Calculated properties

| Compound | System | Theory | Remark | Result |
|---|---|---|---|---|
| TiN(111) + 1 ML O (next-layer N sites) + 1/3 ML H (on O) | HfCl4 adsorbed on a full inhibitor layer of 3-hexyne (bound by hexyne + H* → C6H11*; 3.1 per nm²), lateral cell area: 1.62 nm² | transition-state theory on r²SCAN+rVV10 | not checked against measurements; with estimated vibrations | log10 of the molecular desorption rate constant in s⁻¹ at 150 °C 12.6 |
| Cu (111), bare | (tert-butylimido)tris(dimethylamido)tantalum adsorbed on a full inhibitor layer of aniline (bound by aniline → C6H6N* + ½ H2; 5.4 per nm²), lateral cell area: 1.48 nm² | transition-state theory on r²SCAN+rVV10 | not checked against measurements; with estimated vibrations | log10 of the molecular desorption rate constant in s⁻¹ at 150 °C 12.8 |
| methylated amorphous SiO₂ model of SiOCH (2.8 × 10¹⁴ Si-CH₃/cm², 1.4 × 10¹⁴ OH/cm²) following chemisorption by O-H* + WCl₅ → O-WCl₄* + HCl | H2 adsorbed, lateral cell area: 1.45 nm² | transition-state theory on HSE06-D3(BJ)//r²SCAN+rVV10 | not checked against measurements; one patch of a glass that a learned potential made; the reference surface relaxed to a lower form; the slab may have a lower form | log10 of the molecular desorption rate constant in s⁻¹ at 150 °C 12.1; log10 of the molecular desorption rate constant in s⁻¹ at 250 °C 12.0; log10 of the molecular desorption rate constant in s⁻¹ at 350 °C 11.9; log10 of the molecular desorption rate constant in s⁻¹ at 450 °C 11.8 |
| bare Ru(0001) | tetrakis(dimethylamido)hafnium adsorbed on a full inhibitor layer of diethyl disulfide (bound by Et2S2 → 2 C2H5S*; 2.5 per nm²), 1.57 nm² cell | transition-state theory on optB88-vdW//r²SCAN+rVV10 | not checked against measurements; with estimated vibrations | log10 of the molecular desorption rate constant in s⁻¹ at 150 °C 9.9; log10 of the molecular desorption rate constant in s⁻¹ at 250 °C 11.7; log10 of the molecular desorption rate constant in s⁻¹ at 350 °C 12.9 |